Simulation summary

Calculations on a neutral zirconium antisite on the indium site (Zr_{In}) in Zr2InC (R-3m, #166) (52-atom supercell, elemental reference states) with PBEsol yield a formation energy of 1.4 eV.
With optPBE-vdW, we obtain for a neutral tin antisite on the zirconium site (Sn_{Zr}) in a sheet of ZrSnS4 (cell size N_atoms = 36) an ionization energy of 6.9 eV.